Calculated properties

Task: estimate the r2SCAN+rVV10 result for Ta(NtBu)(NEt2)3 adsorbed on a free monolayer of MoS2 (molecular adsorbate, areal density 0.72 nm⁻²).
Answer: shortest nonbonded H···S distance between adsorbate H and surface S 2.72 Å and maximum change in Ta–N bond length upon adsorption -0.013 Å

Q: What does r2SCAN meta-GGA give for off-center C on Pt's site in PtAl (P213)?
A: The relaxation volume in a 216-site supercell is -1.4 Å^3, the minimum interatomic distance between the defect atom and Al is 2.05 Å, the Δr(C), displacement of the defect atom from the site centre is 1.19 Å and the Bader charge of the C defect atom is -1.81 e.